Q: What does PBE give for a 2D form of Ga2Al2Te2SeS (remark: doubtful: it includes the strain energy of another functional's geometry)?
A: The mixing energy relative to isostructural Ga4Te2SeS and Al4Te2SeS sheets is -8.598 meV/atom.

Task: estimate the PBE result for PbCdTe2 in R-3m.
Answer: ΔH_f -0.34 eV atom⁻¹

Task: estimate the r2SCAN+rVV10 result for a neutral V-on-W antisite in VWGe2Si2 in Amm2 (36-atom cell, from the pure elements) (remark: doubtful: it includes the strain energy of another functional's geometry).
Answer: formation energy E_f -0.37 eV

Q: What does r2SCAN give for AlGaS3 in C2/m, no. 12 (remark: doubtful: it includes the strain energy of another functional's geometry)?
A: The ΔH_f is -0.95 eV atom⁻¹.

Task: estimate the PBEsol+D3(BJ) result for In5GaP2As4 in Pm.
Answer: calculated energy gap between occupied and unoccupied states 0.000 eV

Q: What does PBEsol give for NiCoGe2(010) surface in Pmn21, no. 31 (thickness t = 15.8 Å)?
A: The vacuum work function is 4.74 eV.

Task: estimate the PBE result for Fe substituting for Mn in Heusler Co2MnGa in Fm-3m (1 in 8).
Answer: DOS within ~0.4 eV of E_F 0.560 states/eV per atom, spin polarisation near the Fermi level 58.69 %, total magnetic moment per cell 33.57 Bohr magnetons and maximum local spin moment 2.698 Bohr magnetons

Task: estimate the PBE+D3(BJ) result for a neutral vacant tellurium site (next to 3 Sb) in BiSb3S3Te3 in Cm, no. 8 (30-atom supercell, referenced to the pure elements).
Answer: formation energy E_f 1.45 eV